{"formula": "ScZr3C3", "sg": "C2/m, No. 12", "xc": "r²SCAN+rVV10", "G [GPa]": 114, "Young's modulus [GPa]": 276}
{"formula": "NH4AgZn2F6", "sg": "Pmn2_1, No. 31", "xc": "r2SCAN", "STH binding energy [eV]": 1.75, "depth of the in-gap state of the self-trapped hole [eV]": 3.58}
{"formula": "SrAu", "sg": "Cmcm", "xc": "r²SCAN+rVV10", "bulk modulus B [GPa]": 46}
{"formula": "LiAgAu2Ti2O6", "sg": "C2/m, No. 12", "xc": "r2SCAN", "computed VBM–CBM gap [eV]": 1.06}
{"formula": "Zn8In3Ga5O20", "sg": "R3m", "xc": "a fit to the RPA's screening (on r²SCAN's bands)", "inverse screening radius [Å⁻¹]": 1.41}
{"formula": "KLiGe4Si2P6", "sg": "Pm, No. 6", "xc": "r2SCAN", "average volume per atom [Å³ per atom]": 23.1}
{"formula": "Y3Si2", "sg": "R-3, No. 148", "xc": "r2SCAN", "enthalpy of formation [eV/atom]": -0.75}
{"formula": "Na2GeO3 (10-10)", "sg": "P3_1, No. 144", "xc": "PBEsol", "specific surface energy [J/m2]": 0.54}
{"formula": "CrTi23O48", "sg": "P1, No. 1", "case": "element: O", "xc": "r²SCAN+U", "E_f(V_O) at the surface [eV]": 3.86}
{"formula": "NaAgMgSiO4", "sg": "Pc, No. 7", "xc": "r2SCAN", "average volume per atom [Å³ per atom]": 12.8}
{"formula": "RuIr2B2", "sg": "P63/mmc", "case": "(20-21) surface", "xc": "r2SCAN", "E_vac − E_F [eV]": 5.12}
{"formula": "In7HfGe7BO28", "sg": "P1, No. 1", "xc": "r2SCAN", "average volume per atom [Å³ per atom]": 12.6}
{"formula": "Cu3PSe3S", "sg": "Pmn2_1, No. 31", "xc": "HSEsol", "net spin moment [μB/atom]": 0.00}
{"formula": "Mn3FeCo4", "sg": "P4/mmm, No. 123", "xc": "r2SCAN", "enthalpy of formation [eV/atom]": -0.16}
{"formula": "Er2Ru2Sn", "sg": "C2/c", "case": "(11-1) surface", "xc": "r2SCAN", "non-dissociative N2 adsorption energy with the r2SCAN functional [eV]": -1.78}
{"formula": "Zn4Sb2Te3", "sg": "P-4m2", "case": "interstitial H", "xc": "the study of a defect (r²SCAN+rVV10, against HSE06's band edges)", "mid-gap defect formation energy in the most favourable chemical-potential limit [eV]": 0.98}
{"formula": "Sn3XeO40H88Cl24", "sg": "P-1, No. 2", "xc": "r²SCAN+rVV10", "enthalpy of formation [eV/atom]": -1.03}
{"formula": "Ba10RuO11", "sg": "Immm, No. 71", "xc": "r2SCAN", "net spin moment [μB/atom]": 0.00}
{"formula": "ScHfOs2 (211)", "sg": "Fm-3m, No. 225", "xc": "PBEsol", "E_vac − E_F [eV]": 3.86}
{"formula": "KTb2I7 (11-1)", "sg": "C2/m, No. 12", "case": "against: Si", "xc": "r²SCAN+rVV10", "remark": "about 0.8 eV less on a face of like energy; 4f levels left out", "E_vac − E_VBM (semilocal DFT) [eV]": 5.77, "electron affinity (semilocal DFT) [eV]": 3.45}
{"formula": "NbNiAl", "sg": "F-43m, No. 216", "xc": "r2SCAN", "G [GPa]": 89, "Young's modulus [GPa]": 225}
{"formula": "Hf3GeSi5 (021)", "sg": "Cmcm, No. 63", "xc": "r2SCAN", "E_vac − E_F [eV]": 4.82}
{"formula": "GaGeH3CO3", "sg": "P-31c, No. 163", "xc": "HSE06", "computed VBM–CBM gap [eV]": 5.46}
{"formula": "Ta4Sb7Se17", "sg": "P3, No. 143", "xc": "r²SCAN+D4", "average volume per atom [Å³ per atom]": 25.9}